At the RPBE level, boundary diffusion of interstitial F along the [1-10]-axis Σ3 (112) symmetric tilt grain boundary in CsCl-type RuAl (remark: not checked against measurements) shows a migration barrier along [1-10] of 0.84 eV, a migration barrier along [11-1] of 1.24 eV, an excess migration barrier over bulk for the easiest direction of 0.74 eV and a migration barrier in the easiest direction minus the bulk's, plus the segregation energy of -0.53 eV. According to HSE06-D3(BJ)//r2SCAN+rVV10, the etch step (*CH2)SiF2(CH3) + HF(g) + H2O(g) → *CH3 + H2O(g) + SiF3(CH3)(g) (HF breaking the last Si-C back bond, with H2O as the proton's relay) on hydroxylated α-cristobalite SiO2(101) with 4.9 single silanols per nm² (1.63 nm² supercell) (remark: not checked against measurements) has a total binding energy of the two co-adsorbed molecules before reaction (negative if bound) of -1.23 eV, a ΔE_r from isolated reactants to desorbed products of -1.04 eV, an energy change from the separated reactants to the products as adsorbed, desorption not included of -2.06 eV and an E_des of both gaseous products of 1.02 eV. At the HSE06 hybrid DFT level, an interstitial Ni atom in In4AsP3 (space group P-43m, #215) (chemically ordered alloy) (remark: a lower state may be missing; this method missed its lab check) shows a maximum stable charge state of 1 e and a lowest stable net charge of 0.00 e. According to DFT (PBEsol), Ru occupying an interfacial Si site in the coherent C54 TiSi2(001)/O-terminated α-quartz SiO2(0001) heterostructure (1 solute atom/0.59 nm², supercell matching 1:1 surface cells, rotation θ = 0.1°, ε(SiO2) = -2.9%, -3.4%, with a < b < c) (remark: not checked against measurements; an idealized interface, with no sites tried inside the SiO2) has a min E_seg vs. substitutional solute in bulk TiSi2 (E_seg < 0: segregation favored) of -1.83 eV. At the rev-vdW-DF2//r2SCAN+rVV10 level, the ligand transfer F* + SiHCl(CH3)2 → Cl* + SiHF(CH3)2, which hands Cl to a top Ga atom (originally bonded to 5 F) on GaF3(01-12) at its fivefold site (2.01 nm² supercell) (remark: not checked against measurements) shows a relative energy of the most stable bound configuration found, referenced to the separated reactants of -1.78 eV. At the LC-ωPBE-D3(BJ)/SMD//B3LYP-D4 level, the aqueous oxidation of the Si-C bond in Si(OH)2F-CH2SiH3, a cluster model of SiC or SiCO, by peracetic acid (3 additional explicit waters, etchant concentration 1 mol L⁻¹, via a stepwise oxidation mechanism, not the lowest route located) (remark: this method missed its lab check) shows a ΔG‡(25 °C, largest rise from reactants or any earlier minimum) of 179.1 kJ/mol. According to HSE06 (partly with r2SCAN force constants) + T-matrix and Boltzmann transport, La substituting for Ga in gallium mononitride (GaN) (q = +1, 1 unpaired spin, defect density 1e20 cm⁻³, without phonon-carrier scattering) (remark: the same calculation in r2SCAN missed its lab check on dopants that give free carriers; leaves out scattering by the defect's spin or reorientation; rough, as its electronic state depends on the k-points) has a mode-averaged phonon scattering rate at 1 THz due solely to defect-induced mass disorder of 0.046 ns⁻¹, a mode-averaged phonon scattering rate at 1.5 THz due solely to defect-induced mass disorder of 0.27 ns⁻¹, a mode-averaged phonon scattering rate at 2 THz due solely to defect-induced mass disorder of 1.0 ns⁻¹, a mode-averaged phonon scattering rate at 3 THz due solely to defect-induced mass disorder of 12 ns⁻¹, a mode-averaged phonon scattering rate at 4 THz due solely to defect-induced mass disorder of 75 ns⁻¹ and a mode-averaged phonon scattering rate at 6 THz due solely to defect-induced mass disorder of 27 ns⁻¹. According to r2SCAN meta-GGA, interstitial H near the interface of SiO2 with Al0.25Ga0.75N of either polarity (N-face (000-1) Al0.25Ga0.75N against SiO2, interface 2, 4.8 Å into the Al0.25Ga0.75N, neighbours 1 N (charge +1) or 3 Al (charge -1)) (remark: one site in one model; one charge is only metastable; the same calculation in HSE06 missed its lab check) has a (+1/0) charge transition level above the VBM of Al0.25Ga0.75N of 3.09 eV. According to rev-vdW-DF2, the surface reaction HCOOH* → CHOH* + O* over Ru(0001) at a chd coverage of 1.3 per nm² (1.59 nm² cell, chd: 1,3-cyclohexadiene) (remark: the search may have missed a lower arrangement of the layer) has an O-C bond length in the transition state (breaking bond) of 1.80 Å, a magnitude of the imaginary vibrational wavenumber at the saddle point, slab kept rigid of 283 cm-1, a net Bader charge of the adsorbate at the transition state of -0.71 e and a ZPE correction to E_a,fwd of -0.03 eV. At the r2SCAN meta-GGA level, an O atom (bonded to 1 In and 3 Zn; 2.74 Å from the defect) at an O vacancy with one H 3.3 Å away (charge -1; as H on metal; the missing O was bonded to 2 In and 2 Zn; the metals nearest to the vacant site are In at 1.6 Å, Zn at 1.8 Å, Zn at 2.0 Å, Zn at 2.3 Å and Zn at 3.6 Å) in amorphous In-Ga-Zn oxide (In:Ga:Zn = 5:1:6) (remark: not checked against measurements; a learned potential made the glass; it may ionize in a larger cell; metals trap two of the electrons, and in HSE06 such forms are almost never as stable as charge +1; without the cell's charged background, about 0.2 eV higher per unit of positive charge; with the core hole its sign may differ) shows an O 1s binding energy shift in the initial-state approximation, relative to the O mean in the pristine film of -0.28 eV and an O 1s binding energy shift in the initial-state approximation, relative to the same atom without the defect of 0.17 eV. According to r2SCAN meta-GGA, Bi substituting for Ta in Ta4N5 (space group I4/m, #87) (chemical potentials bounded by the elemental phases or spontaneous vacancy formation, competing compounds not considered) (remark: not checked against measurements) has a defect formation energy of dissolved Bi, Ta-rich chemical potentials, bulk Bi reference of 7.74 eV and a defect formation energy of dissolved Bi, N-rich chemical potentials, bulk Bi reference of 5.78 eV. At the r2SCAN+rVV10 level, the reaction Sc(NMe3)* + 3 F* → Sc vacancy + ScF3(NMe3)(g) at a top Sc atom (originally bonded to 5 F) on ScF3(100) at its fivefold site (1.62 nm² supercell) (remark: not checked against measurements; includes a rearrangement of the surface; the vacancy's form may be peculiar to r2SCAN+rVV10) shows a ΔE_des of the etch product of 5.47 eV. At the PBEsol on r2SCAN+rVV10 geometries level, a shorted capacitor of wurtzite Al0.67Sc0.33N (0001) between Pt(111) electrodes (8 cation planes thick, ordered alloy with zigzag chains of the rarer cation, fcc Pt strained to fit the film, abrupt single-domain model, with Ta in place of the metal of the electrode's first plane at its top interface, polarized toward the top interface) (remark: not checked against measurements; an electrode reconstructed) shows a shift of the top interface's electron barrier from the unmodified interface's of -0.37 eV. According to r2SCAN+rVV10//rev-vdW-DF2, AlH(CH3) adsorbed on Al-terminated θ-CuAl2(001) precovered with 2.2 Me-amd per nm² (1.83 nm² cell, Me-amd: N,N'-dimethylacetamidinate) (remark: the same calculation in rev-vdW-DF2 missed its lab check on clean surfaces; the layer has a lower arrangement that the search missed; the clean surface's cell may differ in width) has a change in adsorption energy relative to the clean surface (positive = weaker binding) of -0.14 eV. At the PBE0-D4//rev-vdW-DF2 level, solid Fe2(C4H8S2)(CO)6 (C4H8S2 has SMILES CCC([S-])C[S-]) (molecular crystal in P-1 with Z = 4 in the primitive cell, ordered approximant of a disordered structure) (remark: the same calculation in rev-vdW-DF2 missed its lab check on differences between like compounds) shows an E_sub (no ZPE or thermal corrections) of 97.2 kJ/mol, a latent heat of sublimation at 298 K, estimated by subtracting 2RT from the static energy of 92.2 kJ/mol and a change in D4 dispersion energy on sublimation (static, gas minus crystal) of 109.4 kJ/mol. According to rev-vdW-DF2, the dissociation of adsorbed (CH3)3CNH2 into adsorbed CH3C(CH2)(CH3)NH2 and H on Rh(111) with 1.9 preadsorbed Cp ligands per nm² (supercell area of 1.57 nm²) has a C-H bond length in the transition state (breaking bond) of 1.52 Å, a magnitude of the imaginary vibrational wavenumber at the saddle point, slab kept rigid of 937 cm-1, a net Bader charge of the adsorbate at the transition state of 0.03 e and a ZPE correction to E_a,fwd of -0.16 eV. At the binary-encounter-Bethe (BEB) theory on G0W0 levels//ωB97X-D3(BJ) level, gaseous ZnEt(CF3) (name: ethyl(trifluoromethyl)zinc) (remark: not checked against measurements) shows a total ionisation cross section σ_ion for 12 eV electrons of 0.210 Å², a total ionisation cross section σ_ion for 15 eV electrons of 0.980 Å², a total ionisation cross section σ_ion for 20 eV electrons of 3.38 Å², a total ionisation cross section σ_ion for 30 eV electrons of 7.69 Å², a total ionisation cross section σ_ion for 50 eV electrons of 11.9 Å² and a total ionisation cross section σ_ion for 70 eV electrons of 13.4 Å². According to PBEsol ΔSCF on r2SCAN+rVV10 geometries, a C atom (bonded to 3 H and N; one of 8 alike) of intact adsorbed Ti(NMe2)4 on NH2/NH-terminated a-Si3N4 (4.3 NH2 nm⁻², 4.3 NH nm⁻²) (at a coverage of 0.86/nm²) (remark: not checked against measurements; one small patch, and a learned potential made the glass; the surface is metastable, as it has a lower form; partly dissociated, with a bond stretched by over 18%; a bond of the surface opens) has a ΔBE(C 1s) referenced to C with 3 H neighbors and one N neighbor in gaseous Ti(NMe2)4, 8-atom average of -0.87 eV. At the r2SCAN meta-GGA level, Bi solute in niobium(III) nitride (NbN) (space group P-6m2, #187) (chemical potentials bounded by the elemental phases or spontaneous vacancy formation, competing compounds not considered) (remark: this method missed its lab check) shows an equilibrium activation energy Q for diffusion via Nb vacancies in the Nb-rich limit, measured from its lowest-energy site of 6.22 eV and an equilibrium E_a for Nb-vacancy-assisted diffusion from the ground-state site, N-rich of 3.56 eV. According to r2SCAN meta-GGA, an O atom (bonded to 1 In, 1 Ga and 1 Zn; to 2 In and 1 Ga without the defect; 2.85 Å from the defect) at interstitial H (charge -1; as a hydroxyl; nearest metals Ga at 2.5 Å, In at 2.7 Å, In at 2.9 Å, In at 2.9 Å and In at 2.9 Å) in amorphous In-Ga-Zn oxide (In:Ga:Zn = 10:1:1) (remark: not checked against measurements; a learned potential made the glass; metals trap two of the electrons, and in HSE06 such forms are almost never as stable as charge +1; without the cell's charged background, about 0.2 eV higher per unit of positive charge; with the core hole its sign may differ) has an O 1s binding energy shift in the initial-state approximation, relative to the O mean in the pristine film of -0.35 eV and an O 1s binding energy shift in the initial-state approximation, relative to the same atom without the defect of -0.24 eV. According to HSE06 hybrid DFT, a regular O atom (as a self-trapping site) near the interface of amorphous Al2O3 on amorphous InGaZn4O7 (d = 2.5 Å from interface 2 into a-InGaZn4O7, local coordination 3 × In) (remark: one site in one model) has a net spin polarization N↑ − N↓ in charge state 0 of 0.00 Bohr magnetons. According to DFT-LDA, perovskite BaTiO3 with 2 Pb for Ba in 8 formula units (one quasi-random cell, stress-free, space group Cm, pseudocubic axes a ≤ b ≤ c) (remark: the same calculation in PBEsol on the r2SCAN+rVV10 structure missed its lab check) has a clamped-ion permittivity ε_∞,a of 6.71, an ε_∞ along b of 6.71 and a c-axis electronic dielectric constant of 6.36. At the DFT (PBEsol) level, the band of the antisymmetric Hf-O stretch of O bonded to two Hf (mixed with the antisymmetric Hf-O stretch of OH bonded to two Hf; one mode per cell) at the reacting site after the step O-H* + O-HfCl3* → (O)2HfCl2* + HCl (earlier: HfCl4 binds at O-H and loses Cl as HCl) on amorphous HfO2 with 6.7 OH/nm² (1.2 nm² surface cell) (remark: not checked against measurements; one small patch, and a learned potential made the glass; the product may have lower forms) shows an IR band intensity per simulation cell (electric field along the surface normal) of 51 km/mol. At the DFT (PBEsol) level, Sc-doped, O-deficient tetragonal Hf0.75Zr0.25O2 (P42/nmc) with Sc on 12.5% of cation sites and compensating vacancies on 3.12% of O sites (zero pressure, one Hf21Zr7Sc4O62 SQS) (remark: the same calculation in r2SCAN+rVV10 missed its lab check) shows a total energy relative to the ferroelectric orthorhombic phase (Pca21) of 10.9 meV per formula unit. At the LAK on r2SCAN geometries level, an O atom (bonded to 1 In, 1 Ga and 1 Zn; 3.30 Å from the defect) at interstitial H (charge -1; as a hydroxyl; nearest metals Zn at 2.3 Å, Zn at 2.4 Å, In at 2.4 Å, Zn at 2.5 Å and Ga at 3.3 Å) in amorphous InGaZnO_x (In/Ga/Zn molar ratio 2/1/2) (remark: such values missed their lab check; a learned potential made the glass; it may ionize in a larger cell; metals trap two of the electrons, and in HSE06 such forms are almost never as stable as charge +1) shows a nuclear quadrupole coupling constant C_Q of ¹⁷O of 3.83 MHz. At the DD-r2SCAN level, the complex formed by La substituting for Ca and a vacant F site in calcium difluoride (CaF2) (space group Fm-3m, #225) (energetically preferred configuration in each charge state) (remark: the supercell may bias an open shell's anisotropy; not checked against measurements) shows a linear strain dependence of the formation energy under in-plane biaxial tension on (001), defect charge +1, Fermi level pinned at the valence band edge of -89 meV/%, a lowest slope of formation energy vs. tensile strain among defect orientations, uniaxial stress along [110], charge +1, Fermi level at the valence band maximum of -30 meV/% and a max ∂E_form/∂ε for [110] uniaxial stress, tension positive, maximum taken over orientations, charge state q = +1, ε_F = VBM of -20 meV/%. According to ωB97X-D3(BJ), the pre-reactive complex in the gas-phase reaction of RhCl(PF3)2 with (CH3)3CNH2 forming Rh((CH3)3CNH)(PF3)2 and HCl (singlet spin state) has an entropy relative to the separated reactants at 298 K and 1 bar of -192.1 J/(mol K) and a q_Hirshfeld (first reactant fragment) of -0.24 e. According to TASK, O on C's site with added H near the interface of nitrided SiO2 on the polar faces of 4H-SiC (4H-SiC (0001) Si-face/SiO2 after nitridation, interface 1, 3.3 Å into the 4H-SiC) (remark: one site in one model; the same calculation in HSE06 missed its lab check) has a (+1/0) charge transition level above the VBM of 4H-SiC of 2.66 eV and a (0/-1) charge transition level above the VBM of 4H-SiC of 2.71 eV. At the LC-ωPBE-D3(BJ)/SMD//B3LYP-D4 level, the aqueous cleavage of the Si-N bond of SiF3-N(SiH3)2 (a cluster model of silicon nitride) by OH⁻ (6 further explicit waters, etchant at 1 mol/L, associative path) (remark: this method missed its lab check) shows a Gibbs free energy of the reactant complex relative to the separated reactants at 25 °C of 33.5 kJ/mol, a ΔG of the first intermediate (adduct) vs. separated reactants at 25 °C of -74.6 kJ/mol, a Gibbs energy ΔG of the 2nd intermediate (addition complex) relative to the infinitely separated reactants at 25 °C of -37.5 kJ/mol, a TS3 Gibbs energy vs. free reactants (3 H transfers, 25 °C) of -5.7 kJ/mol, a Gibbs free energy change for forming the third intermediate (adduct) from the isolated reactants at 25 °C of -62.7 kJ/mol and a G(product complex) − G(separated reactants) at 25 °C of -96.7 kJ/mol. According to rev-vdW-DF2, the saddle point for C diffusing into ferromagnetic Ni(111) (2.1 carbon atoms nm⁻², on the path linking the energetically preferred shallow (≤ 2.15 Å) and deeper (2.15–4.3 Å) subsurface positions) has a C vibrational frequency (lower of two transverse modes, frozen lattice) of 822 cm-1 and a C vibrational frequency (higher of two transverse modes, frozen lattice) of 828 cm-1. At the HSE06 hybrid DFT level, B on Be's site in wurtzite BeO (space group P63mc) (net spin 1 μB at charge -2 and 0 μB at charge -3, in a metastable form at charge -3) (remark: it has rearranged away from the named sites; one charge is never the lowest (negative U); such energies were too low in their lab check) shows a vertical excitation energy from the defect level to the CBM, initial charge state -3 of 3.30 eV and a vertical emission energy for radiative capture of a hole by the defect in charge state -3 of 6.26 eV. At the binary-encounter-Bethe (BEB) theory on G0W0 levels//ωB97X-D3(BJ) level, gaseous CF3CH2OH (name: 2,2,2-trifluoroethanol) (remark: this method missed its lab check) shows a σ_max (total electron-impact ionization) of 9.25 Å².